Computed values

Crystal; Symmetry; Method; Result
EuK2Si4O10; P-1; r2SCAN meta-GGA; "electrons per atom (filled shells, K 3p) 6.0; band centre from the valence band top (filled shells, K 3p) -16.10 eV; electrons per atom (filled shells, Eu 5d) 0.8; band centre from the valence band top (filled shells, Eu 5d) -6.60 eV; electrons per atom (filled shells, Eu 4f) 6.9; band centre from the valence band top (filled shells, Eu 4f) -0.16 eV"
Cu3SrSi; P4/nmm; r2SCAN meta-GGA; "electrons per atom (filled shells, Cu 3d) 9.8; band centre from the Fermi level (filled shells, Cu 3d) -3.32 eV; electrons per atom (filled shells, Si 3p) 3.7; band centre from the Fermi level (filled shells, Si 3p) -3.36 eV"
CoY6Te2; Amm2; r²SCAN+rVV10; "electrons per atom (filled shells, Te 5p) 4.4; band centre from the Fermi level (filled shells, Te 5p) -4.41 eV"
GaRhVTi; F-43m; r2SCAN meta-GGA; "electrons per atom (filled shells, Ti 3d) 2.9; band centre from the valence band top (filled shells, Ti 3d) -2.60 eV; electrons per atom (filled shells, V 3d) 3.9; band centre from the valence band top (filled shells, V 3d) -2.12 eV; electrons per atom (filled shells, Rh 4d) 8.3; band centre from the valence band top (filled shells, Rh 4d) -3.56 eV"
Co8YLaB2; P6/mmm; r2SCAN meta-GGA; "electrons per atom (filled shells, La 5d) 2.6; band centre from the Fermi level (filled shells, La 5d) -2.84 eV; electrons per atom (filled shells, La 4f) 0.2; band centre from the Fermi level (filled shells, La 4f) -1.92 eV; electrons per atom (filled shells, Y 4d) 2.2; band centre from the Fermi level (filled shells, Y 4d) -3.10 eV"
Sn3NiMn2; Cmmm; r2SCAN meta-GGA; "electrons per atom (filled shells, Sn 5p) 2.9; band centre from the Fermi level (filled shells, Sn 5p) -3.38 eV"
Ir3Bi2S2; C2/m; r2SCAN meta-GGA; "electrons per atom (filled shells, S 3p) 4.4; band centre from the Fermi level (filled shells, S 3p) -5.18 eV"
Be2Rb4Cs2O5; C2/m; r2SCAN meta-GGA; "electrons per atom (filled shells, Cs 5p) 5.9; band centre from the valence band top (filled shells, Cs 5p) -8.46 eV; electrons per atom (filled shells, Rb 4p) 5.9; band centre from the valence band top (filled shells, Rb 4p) -10.75 eV; electrons per atom (filled shells, O 2p) 5.3; band centre from the valence band top (filled shells, O 2p) -1.16 eV"
ThPoSe; Pnma; r²SCAN+rVV10; "electrons per atom (filled shells, Th 6d) 2.4; electrons per atom (filled shells, Th 5f) 0.6; band centre from the valence band top (filled shells, Th 5f) -2.15 eV; electrons per atom (filled shells, Po 6p) 4.3; band centre from the valence band top (filled shells, Po 6p) -2.63 eV; electrons per atom (filled shells, Se 4p) 4.4"
CdKGeAs2; P-1; r²SCAN+rVV10; "electrons per atom (filled shells, K 3p) 6.0; band centre from the valence band top (filled shells, K 3p) -14.40 eV; electrons per atom (filled shells, Cd 4d) 10; band centre from the valence band top (filled shells, Cd 4d) -8.62 eV; electrons per atom (filled shells, Ge 4s) 1.3; band centre from the valence band top (filled shells, Ge 4s) -8.93 eV"
Y2Co3Ge4; Cmce; r2SCAN meta-GGA; "electrons per atom (filled shells, Ge 4p) 2.9; band centre from the Fermi level (filled shells, Ge 4p) -3.35 eV"
Pb3Pd2RhCe2La; Amm2; r2SCAN meta-GGA; "electrons per atom (filled shells, Pb 6s) 1.5; band centre from the Fermi level (filled shells, Pb 6s) -8.87 eV; electrons per atom (filled shells, Pb 6p) 2.6; band centre from the Fermi level (filled shells, Pb 6p) -2.34 eV"
GaZn3Cu6; P21/m; r2SCAN meta-GGA; "electrons per atom (filled shells, Cu 3d) 9.8; band centre from the Fermi level (filled shells, Cu 3d) -3.40 eV; electrons per atom (filled shells, Zn 3d) 10; band centre from the Fermi level (filled shells, Zn 3d) -7.81 eV; electrons per atom (filled shells, Ga 4s) 1.3; band centre from the Fermi level (filled shells, Ga 4s) -7.13 eV"
cobalt gallate (CoGa2O4); P4122; r²SCAN+U; "electrons per atom (filled shells, Co 3d) 7.2; band centre from the valence band top (filled shells, Co 3d) -2.45 eV; electrons per atom (filled shells, Ga 4s) 0.5; band centre from the valence band top (filled shells, Ga 4s) -6.77 eV; electrons per atom (filled shells, Ga 4p) 0.7; band centre from the valence band top (filled shells, Ga 4p) -4.74 eV"
Zn2V; I4/mmm; r2SCAN meta-GGA; "electrons per atom (filled shells, V 3d) 4.2; band centre from the Fermi level (filled shells, V 3d) -1.56 eV; electrons per atom (filled shells, Zn 3d) 10; band centre from the Fermi level (filled shells, Zn 3d) -7.66 eV"
pyrochlore Sc2Mn2O7; -; r²SCAN+U; "electrons per atom (filled shells, Mn 3d) 4.7; band centre from the valence band top (filled shells, Mn 3d) -3.76 eV; electrons per atom (filled shells, Sc 3d) 1.1; band centre from the valence band top (filled shells, Sc 3d) -2.99 eV; electrons per atom (filled shells, O 2p) 5.0; band centre from the valence band top (filled shells, O 2p) -2.71 eV"